Calculated properties

With HSE06 on r2SCAN geometries, we obtain for a Ga atom (bonded to 5 O at 1.85 to 2.06 Å) in InGaZnO4 (amorphous, low density, 4.75 g/cm³) (defect-free quenched configuration #7) (remark: such values missed their lab check; a learned potential made the glass) a C_Q(⁷¹Ga) of 8.4 MHz.